Within collision-limit rate theory on r2SCAN-D4//ωB97X-D3(BJ), the gas-phase reaction Hf(CH3O)3Cp + cyclo[NHSiH2NHSiH2] → Hf(NHSiH2NHSiH2OCH3)(CH3O)2Cp (second reactant: a molecular model of a silazane ring of two Si; surface modeled: silicon nitride) (remark: not checked against measurements; no saddle was found, and the real rate may be far lower; the new group bends back onto the metal, which a surface may not allow; a structure keeps a stray imaginary mode; a second search found a slower path, over a saddle) is found to have a log10 k∞ at 100 °C (upper limit, k∞ in cm³ molecule⁻¹ s⁻¹) of -9.6, a log10 k∞ at 200 °C (upper limit, k∞ in cm³ molecule⁻¹ s⁻¹) of -9.5, a log10 k∞ at 300 °C (upper limit, k∞ in cm³ molecule⁻¹ s⁻¹) of -9.5 and a log10 k∞ at 400 °C (upper limit, k∞ in cm³ molecule⁻¹ s⁻¹) of -9.5. Within collision-limit rate theory on ωB97M-V//ωB97X-D3(BJ), the gas-phase protolysis TiHF3 + H2 → TiH2F2 + HF (remark: this method missed its lab check on rates; no saddle was found, and the real rate may be far lower) is found to have a log10 k∞ at 100 °C (upper limit, k∞ in cm³ molecule⁻¹ s⁻¹) of -36.1, a log10 k∞ at 200 °C (upper limit, k∞ in cm³ molecule⁻¹ s⁻¹) of -30.1, a log10 k∞ at 300 °C (upper limit, k∞ in cm³ molecule⁻¹ s⁻¹) of -26.2 and a log10 k∞ at 400 °C (upper limit, k∞ in cm³ molecule⁻¹ s⁻¹) of -23.5. Within collision-limit rate theory on ωB97M-V//ωB97X-D3(BJ), the gas-phase ligand exchange TiH3F + AlH3 → TiH4 + AlH2F (remark: not checked against measurements; no saddle was found, and the real rate may be far lower; the pair may be trapped as a complex) is found to have a log10 k∞ at 100 °C (upper limit, k∞ in cm³ molecule⁻¹ s⁻¹) of -17.1, a log10 k∞ at 200 °C (upper limit, k∞ in cm³ molecule⁻¹ s⁻¹) of -15.4, a log10 k∞ at 300 °C (upper limit, k∞ in cm³ molecule⁻¹ s⁻¹) of -14.3 and a log10 k∞ at 400 °C (upper limit, k∞ in cm³ molecule⁻¹ s⁻¹) of -13.5. Within collision-limit rate theory on r2SCAN-D4//ωB97X-D3(BJ), the gas-phase protolysis MoH3Cl2 + H2 → MoH4Cl + HCl (remark: the same calculation in ωB97M-V missed its lab check on rates; no saddle was found, and the real rate may be far lower) is found to have a log10 k∞ at 100 °C (upper limit, k∞ in cm³ molecule⁻¹ s⁻¹) of -29.2, a log10 k∞ at 200 °C (upper limit, k∞ in cm³ molecule⁻¹ s⁻¹) of -24.7, a log10 k∞ at 300 °C (upper limit, k∞ in cm³ molecule⁻¹ s⁻¹) of -21.8 and a log10 k∞ at 400 °C (upper limit, k∞ in cm³ molecule⁻¹ s⁻¹) of -19.7.